LaOCl on Bi2Se3 / r²SCAN+rVV10 with HSE06 band edges (remark: this method failed a lab check: barrier for holes) / valence band step from LaOCl to Bi2Se3: 1.73 eV
1L-WTe2/1L-MoS2 / r²SCAN+rVV10 with HSE06 band edges (remark: this method failed a lab check: barrier for holes) / valence band step from WTe2 to MoS2: -1.45 eV
1L-CF/1L-SiH / r²SCAN+rVV10 with HSE06 band edges (remark: this method failed a lab check: barrier for holes) / valence band step from CF to SiH: 3.44 eV
1L-BN/1L-CdPSe3 / r²SCAN+rVV10 with HSE06 band edges (remark: this method failed a lab check: barrier for holes) / valence band step from BN to CdPSe3: 0.498 eV
1L-arsenene/1L-BiI3 / r²SCAN+rVV10 with HSE06 band edges (remark: this method failed a lab check: barrier for holes) / valence band step from arsenene to BiI3: -1.13 eV
1L-CaFI/1L-PtTe2 / r²SCAN+rVV10 with HSE06 band edges (remark: this method failed a lab check: barrier for holes) / valence band step from CaFI to PtTe2: 2.56 eV
1L-W0.75Mo0.25S2/1L-HfSeS / r²SCAN+rVV10 with HSE06 band edges (remark: this method failed a lab check: barrier for holes) / valence band step from W0.75Mo0.25S2 to HfSeS: -0.156 eV
1L-MoS2/1L-GaSe / r²SCAN+rVV10 with HSE06 band edges (remark: this method failed a lab check: barrier for holes) / valence band step from MoS2 to GaSe: -0.121 eV